Simulation summary

With HSE06 on r²SCAN geometries, we obtain for a Ga atom (neighbours O at 1.82, 1.84, 1.84 and 1.87 Å; nearest metal Ga at 3.06 Å; 4.54 Å from the defect) at an O vacancy (charge +1; the missing O was bonded to 3 Ga; nearest metals Ga at 1.7 Å, Ga at 2.5 Å, Ga at 2.6 Å, Ga at 3.6 Å and Ga at 3.6 Å) in Ga$_2$O$_3$ (amorphous) (remark: not checked against measurements; a learned potential made the glass; this method's Ga and In couplings were 30 to 70% too small in two measured radicals; the isotropic part lacks core polarization; this form is never the stable one in HSE06) a ⁶⁹Ga isotropic hyperfine coupling constant of 49.2 MHz, a principal hyperfine parameter A$_{ii}$(⁶⁹Ga), smallest by absolute value of 47.0 MHz, a ⁶⁹Ga hyperfine tensor eigenvalue of second-largest magnitude of 47.5 MHz and a largest-magnitude principal value of the ⁶⁹Ga hyperfine tensor of 53.0 MHz.

Calculations on a Ga atom (neighbours O at 1.88, 1.89, 1.93 and 1.94 Å; H at 1.96 Å; nearest metal Ga at 2.93 Å; 1.96 Å from the defect) at an O vacancy holding two H (charge +1; as H2; the missing O was bonded to 3 Ga; nearest metals Ga at 2.2 Å, Ga at 2.2 Å, Ga at 2.5 Å, In at 3.5 Å and Ga at 3.7 Å) in amorphous In-Ga mixed oxide with a molar In-to-Ga ratio of 1:5 with HSE06 on r²SCAN geometries (remark: not checked against measurements; a learned potential made the glass; it may ionize in a larger cell; this method's Ga and In couplings were 30 to 70% too small in two measured radicals; the isotropic part lacks core polarization; this form is never the stable one in HSE06) yield a ⁶⁹Ga isotropic hyperfine coupling constant of 905 MHz, a principal hyperfine parameter A$_{ii}$(⁶⁹Ga), smallest by absolute value of 868 MHz, a ⁶⁹Ga hyperfine tensor eigenvalue of second-largest magnitude of 870 MHz and a largest-magnitude principal value of the ⁶⁹Ga hyperfine tensor of 978 MHz.